When unstrained Fe (γ (fcc)) is measured, the ordered moment is 0.7 μB (for Fe, precipitates in fcc copper, 1.5-4.6 K, neutron diffraction). With GGA-PBEsol, we obtain for Fe in I4/mmm (under uniaxial strain of -1.6% in the [100] direction) a density of electronic states g(E) within roughly 0.4 eV on either side of the Fermi level of 1.268 states/eV per atom and a largest single-site spin moment (m$_{max}$) of 1.556 Bohr magnetons.
With GGA-PBE, we obtain for Al$_{5}$CoNi$_{3}$Ru in Amm2 an average volume per atom of 12.4 Å^3/atom.
Calculations on a nanosheet of SSn with GGA-PBEsol (remark: doubtful) yield an EA of 3.19 eV.
Calculations on WC-type NbN in P-6m2 (-0.5% uniaxial strain along [0001]) with GGA-PBE (remark: without LO-TO splitting) yield a highest optical phonon frequency at Γ of 531 cm-1.
With GFN1-xTB (tight binding), we obtain for GeSiSn$_{2}$ in Pmm2 (remark: without LO-TO splitting) a highest optical phonon frequency at Γ of 345 cm-1.
With PET-MAD-S 1.6 (machine-learned potential), we obtain for As$_{2}$Rb$_{2}$Sn in Ibam a heat of formation of -0.55 eV per atom.
Calculations on SnSiGe2O8 in P-1 (+1% biaxial strain in the (001) plane) with MS2 yield an average volume per atom of 9.8 Å^3/atom.
When HfO2 (phase not stated) is measured, the formation enthalpy is -273.6 kcal/mol (298.15 K, combustion calorimetry). Calculations on t-HfO$_{2}$ with RPBE (remark: doubtful: it includes the strain energy of another functional's geometry) yield a heat of formation of -3.31 eV per atom.
Calculations on AsGa$_{3}$InP$_{3}$ in P3m1 with LDA yield a heat of formation of -0.32 eV per atom.
With GGA-PBE, we obtain for Cd$_{2}$O$_{4}$Ti in Pbam a CBM effective mass of 0.27 m_0.
With PET-MAD-S 1.6 (machine-learned potential), we obtain for CuPt-type GaInP$_{2}$ a lowest ω$_{opt}$(Γ) (< 0 if imaginary) of 65.77 cm-1.
Calculations on Cu$_{3}$Pt in C2/m ((100)-plane biaxial strain: -0.75%) with r²SCAN yield an average volume per atom of 12.5 Å^3/atom.
With SevenNet-0 (machine-learned potential), we obtain for Mo$_{2}$P$_{4}$TaW in Cm (under biaxial strain of +2% in the (100) plane, other dimensions fixed) a strain energy of 17.01 meV atom⁻¹ and an average in-plane stress (tensile positive) of 8.413 GPa.
Experiment gives Al0.2Ga0.8Sb (alloy, F-43m) a band gap of 0.94 eV (300 K, cast ingot, p-type 8.6e17 to 2.8e18 cm-3, optical). Calculations on Ga4AlSb5 in I-4 with GGA-PBE (remark: doubtful: the gap is so narrow that the bands may be crossed or inverted) yield a theoretical band-gap energy of 0.02 eV.
Calculations on Sb$_{3}$ScSe$_{4}$Te$_{2}$ in R3m ((0001)-plane biaxial strain: +1%) with PBE+D3(BJ) yield an average volume per atom of 27.5 Å^3/atom.
Calculations on Al$_{2}$GaIn$_{3}$N$_{6}$ in P3m1 (under uniaxial strain of +1.5% in the [1-100] direction) with GGA-PBEsol yield an average volume per atom of 13.2 Å^3/atom.
Calculations on PtSe$_{2}$Te$_{2}$V in P2/m (fixed TaPtSe$_{2}$Te$_{2}$ cell) with vdW-DF2 yield a density of electronic states g(E) within roughly 0.2 eV on either side of the Fermi level of 0.593 states/eV per atom, a spin polarisation near the Fermi level of 45.07 % and a largest single-site spin moment (m$_{max}$) of 1.645 Bohr magnetons.
Calculations on WMoCo6 in P-6m2 with PET-OMat-S (machine-learned potential) yield an elastic stiffness constant C$_{44}$ of 115.3 GPa, a Poisson's ratio (Hill) of 0.270, a polycrystalline longitudinal sound velocity of 6.034 km s⁻¹, a S-wave velocity of the polycrystalline material of 3.389 km s⁻¹ and a θ$_{D}$ from the mean sound velocity of 497.8 K.
Calculations on HfO$_{6}$Pb$_{2}$Ti in Fm-3m with vdW-DF yield a theoretical lowest direct band-gap energy E$_{dir}$ of 2.686 eV.
Calculations on TaW$_{3}$ in R-3m with GGA-PBEsol yield a lattice constant a of 5.557 angstrom, a c-axis lattice parameter of 22.28 angstrom, a density ρ of 18.38 g/cc and an average nearest-neighbour interatomic distance of 2.770 angstrom.
With RPBE, we obtain for Co$_{2}$Ge$_{4}$NiZr in Pm (remark: doubtful: it includes the strain energy of another functional's geometry) a heat of formation of -0.14 eV per atom.
Calculations on Zr4C3N in R-3m with r2SCAN+rVV10 (remark: doubtful: it includes the strain energy of another functional's geometry) yield a heat of formation of -1.37 eV per atom.
With LDA, we obtain for HfO$_{4}$Zr in P-4m2 ((001)-plane biaxial strain: -1.5%) a strain energy of 9.630 meV atom⁻¹ and an average in-plane stress (tensile positive) of -9.846 GPa.
Calculations on AlFe$_{3}$GeMo$_{3}$ in Pm ((010)-plane biaxial strain: +2.4%) with GGA-PBEsol yield a net magnetic moment μ of 0.80 μB per atom.